{"formula": "Al5ZrSc2", "sg": "I4/mmm, no. 139", "xc": "r2SCAN", "Sc 3d partial density of states at the Fermi level per eV per Sc atom": 0.76, "Zr 4d partial density of states at the Fermi level per eV per Zr atom": 0.48, "Al 3p partial density of states at the Fermi level per eV per Al atom": 0.14}
{"formula": "AuMg4Sr", "sg": "Pmma, no. 51", "xc": "r2SCAN", "Sr 4d partial density of states at the Fermi level per eV per Sr atom": 0.86, "Au 5d partial density of states at the Fermi level per eV per Au atom": 0.038}
{"formula": "VFeNiGa", "sg": "I-4m2", "xc": "r2SCAN", "V 3d partial density of states at the Fermi level per eV per V atom": 1.08, "Fe 3d partial density of states at the Fermi level per eV per Fe atom": 0.35, "Ni 3d partial density of states at the Fermi level per eV per Ni atom": 0.82, "Ga 4s partial density of states at the Fermi level per eV per Ga atom": 0.011, "Ga 4p partial density of states at the Fermi level per eV per Ga atom": 0.17}
{"formula": "Co9Ta2Y", "sg": "R-3m, no. 166", "xc": "r2SCAN", "Y 4d partial density of states at the Fermi level per eV per Y atom": 0.54, "Ta 5d partial density of states at the Fermi level per eV per Ta atom": 0.93, "Co 3d partial density of states at the Fermi level per eV per Co atom": 1.07}
{"formula": "filled skutterudite Ru4BaSb12", "xc": "r2SCAN", "Ba 5d partial density of states at the Fermi level per eV per Ba atom": 0.088, "Ru 4d partial density of states at the Fermi level per eV per Ru atom": 0.62, "Sb 5s partial density of states at the Fermi level per eV per Sb atom": 0.007, "Sb 5p partial density of states at the Fermi level per eV per Sb atom": 0.29}
{"formula": "Zr4Ti3", "sg": "P63/m", "xc": "r2SCAN", "Zr 4d partial density of states at the Fermi level per eV per Zr atom": 0.70, "Ti 3d partial density of states at the Fermi level per eV per Ti atom": 1.16}
{"formula": "AuPt2Ca6", "sg": "Immm, no. 71", "xc": "r2SCAN", "Ca 3d partial density of states at the Fermi level per eV per Ca atom": 0.23, "Pt 5d partial density of states at the Fermi level per eV per Pt atom": 0.052, "Au 5d partial density of states at the Fermi level per eV per Au atom": 0.021}
{"formula": "BaLa2Co3O9", "sg": "Cm", "xc": "r2SCAN+U", "Ba 5d partial density of states at the Fermi level per eV per Ba atom": 0.001, "La 5d partial density of states at the Fermi level per eV per La atom": 0.002, "La 4f partial density of states at the Fermi level per eV per La atom": 0.001, "Co 3d partial density of states at the Fermi level per eV per Co atom": 0.11, "O 2p partial density of states at the Fermi level per eV per O atom": 0.074}
{"formula": "Al5Pd4Hf", "sg": "P4/mmm, no. 123", "xc": "r2SCAN", "Hf 5d partial density of states at the Fermi level per eV per Hf atom": 0.83, "Pd 4d partial density of states at the Fermi level per eV per Pd atom": 0.20, "Al 3p partial density of states at the Fermi level per eV per Al atom": 0.28}
{"formula": "Zn8Mg3Ca", "sg": "P3m1, no. 156", "xc": "r2SCAN", "Ca 3d partial density of states at the Fermi level per eV per Ca atom": 0.56, "Zn 3d partial density of states at the Fermi level per eV per Zn atom": 0.007}
{"formula": "Zn9CuNi2", "sg": "P-1, no. 2", "xc": "r2SCAN", "Ni 3d partial density of states at the Fermi level per eV per Ni atom": 0.42, "Cu 3d partial density of states at the Fermi level per eV per Cu atom": 0.050, "Zn 3d partial density of states at the Fermi level per eV per Zn atom": 0.006}
{"formula": "Pt4HfMg3", "sg": "Pmma, no. 51", "xc": "r2SCAN", "Hf 5d partial density of states at the Fermi level per eV per Hf atom": 0.51, "Pt 5d partial density of states at the Fermi level per eV per Pt atom": 0.12}
{"formula": "Mo7Hf", "sg": "Im-3m, no. 229", "xc": "r2SCAN", "Hf 5d partial density of states at the Fermi level per eV per Hf atom": 0.21, "Mo 4d partial density of states at the Fermi level per eV per Mo atom": 0.42}
{"formula": "BiSn4Co", "sg": "C2/c, no. 15", "xc": "r2SCAN", "Co 3d partial density of states at the Fermi level per eV per Co atom": 0.91, "Sn 5s partial density of states at the Fermi level per eV per Sn atom": 0.081, "Sn 5p partial density of states at the Fermi level per eV per Sn atom": 0.35, "Bi 6s partial density of states at the Fermi level per eV per Bi atom": 0.045, "Bi 6p partial density of states at the Fermi level per eV per Bi atom": 0.52}
{"formula": "BiAu6Pd5", "sg": "Immm, no. 71", "xc": "r2SCAN", "Pd 4d partial density of states at the Fermi level per eV per Pd atom": 0.28, "Au 5d partial density of states at the Fermi level per eV per Au atom": 0.10, "Bi 6s partial density of states at the Fermi level per eV per Bi atom": 0.078, "Bi 6p partial density of states at the Fermi level per eV per Bi atom": 0.45}
{"formula": "Zn8Ti3Hf", "sg": "P3m1, no. 156", "xc": "r2SCAN", "Hf 5d partial density of states at the Fermi level per eV per Hf atom": 0.83, "Ti 3d partial density of states at the Fermi level per eV per Ti atom": 1.01, "Zn 3d partial density of states at the Fermi level per eV per Zn atom": 0.015}